formula	symmetry	case	functional	remark	result	measured
GeSi2O6	C222	-1% uniaxial strain along [100]	DFT-PBE	-	CBM effective mass 0.54 m_0	-
HfSiO4	I-4m2	-1.5% biaxial strain in the (001) plane	GLLB-SC	-	calculated minimum direct band gap 6.891 eV	-
LiIO3	P63	-	GW (G0W0 from PBE)	-	calculated minimum direct band gap 5.225 eV	-
Au2CoSn	P-6m2	-	DFT-PBE	not the ground state	DOS near E_F (about ±0.2 eV) 1.001 states/eV per atom; mean Fermi velocity ⟨v_F⟩ 2.831 10⁵ m/s; spin polarization around the Fermi energy -64.69 %; largest local magnetic moment (spin contribution) 1.924 Bohr magnetons	-
manganese cobalt fluoride MnCoF₄	#65	-	DFT-PBEsol	-	D_calc 4.365 g/cm³; ⟨d_NN⟩ 2.029 angstrom; unit cell dimension a 6.707 angstrom; cell length b 6.707 angstrom; cell parameter along the c axis 3.211 angstrom; avg. NN distance at the Co site (6 neighbors) 2.038 angstrom	-
strontium titanium molybdenum sulfide Sr₂TiMoS₆	#87	-	LAK	doubtful: it includes the strain energy of another functional's geometry	formation energy per atom -1.54 eV per atom	-
Ge2 O3	#63	-	r²SCAN+rVV10	doubtful	harmonic mean of the directional hole effective masses 1.633 m_0	-
TiCrN2	P3m1	+1.5% uniaxial strain along [0001]	r²SCAN+rVV10	-	DOS near E_F (about ±0.2 eV) 0.555 states/eV per atom; mean Fermi velocity ⟨v_F⟩ 3.532 10⁵ m/s; spin polarization around the Fermi energy 0.26 %; largest local magnetic moment (spin contribution) 2.680 Bohr magnetons	-
alpha-quartz-type CO₂	-	-	DFT-PBE	-	D_calc 3.317 g/cm³; ⟨d_NN⟩ 1.401 angstrom; unit cell dimension a 4.066 angstrom; cell parameter along the c axis 4.615 angstrom; shortest interatomic distance involving C 1.401 angstrom	CO2 (solid, Pa-3): density 1.607 g/cm³ (163 K)
Ta2NbN3	P-6	-	MACE-MPA-0 (machine-learned potential)	-	Hill-averaged shear modulus G_H 99.37 GPa; E_Hill 273.1 GPa; elastic tensor component C11 485.8 GPa; elastic tensor component C12 319.6 GPa; elastic tensor component C13 266.6 GPa; elastic tensor component C33 581.9 GPa	-
scandium aluminum oxide ScAlO₃	#161	biaxial ε_∥ = +0.8%, (0001) plane	DFT (LDA)	-	total energy per atom referenced to zero strain 1.797 meV per atom; average in-plane stress (tensile positive) 3.954 GPa	-
tetragonal WO₃	#129	-	DFT-PBE	-	bulk modulus B 150 GPa	WO3 (P21/c): bulk modulus 27 GPa